First-principles data

formula & space group & case & functional & remark & result \\
\hline
CoFeSb & P4/nmm & - & DFT-r2SCAN & - & lowest zone-centre optic mode frequency (negative when imaginary) 108.1 cm⁻¹ \\
monoclinic AuGaSTe & #9 & - & DFT-r2SCAN & - & lowest zone-centre optic mode frequency (negative when imaginary) 19.91 cm⁻¹; direction-averaged optical dielectric constant 7.977; isotropically averaged refractive index n(λ → ∞) 2.824 \\
Ga4AlPAs4 & R3m & -2.25% biaxial strain in the (0001) plane & DFT-HSE06 & - & lowest zone-centre optic mode frequency (negative when imaginary) 48.11 cm⁻¹ \\
rhombohedral Mg₂Zn₃STe₄ & #160 & - & DFT-PBEsol & - & lowest zone-centre optic mode frequency (negative when imaginary) 28.77 cm⁻¹ \\
monoclinic Ba₃SrZn₂P₂Sb₂ & #6 & same cell size and shape as Ba₃SrZn₂As₂Sb₂ & DFT-r2SCAN & - & lowest zone-centre optic mode frequency (negative when imaginary) 43.61 cm⁻¹ \\
tetragonal Pb₄ZnS₅ & #79 & - & MACE-MPA-0 (machine-learned potential) & - & lowest zone-centre optic mode frequency (negative when imaginary) -66.60 cm⁻¹ \\
tetragonal In₃GaP₄ & #115 & - & DFT-r2SCAN & - & lowest zone-centre optic mode frequency (negative when imaginary) 62.14 cm⁻¹ \\
tetragonal In₃GaAs₄ & #115 & +1.5% biaxial strain in (110), no Poisson relaxation & DFT-PBEsol & - & lowest zone-centre optic mode frequency (negative when imaginary) 47.12 cm⁻¹ \\
tetragonal CdZn₂SSe₂ & #119 & same cell size and shape as MgZn₂SSe₂ & DFT-PBEsol & - & lowest zone-centre optic mode frequency (negative when imaginary) 43.09 cm⁻¹ \\
monoclinic K₂H₂Se & #15 & - & DFT-HSE06 & - & lowest zone-centre optic mode frequency (negative when imaginary) 20.81 cm⁻¹ \\
trigonal Hg₆S₃Se₂Te & #156 & - & DFT-PBEsol & - & lowest zone-centre optic mode frequency (negative when imaginary) 13.83 cm⁻¹ \\
tetragonal LuTiGa & #129 & - & MACE-MPA-0 (machine-learned potential) & doubtful: it relaxed to a cell whose proportions differ from the given one's by over 8% & lowest zone-centre optic mode frequency (negative when imaginary) 66.64 cm⁻¹ \\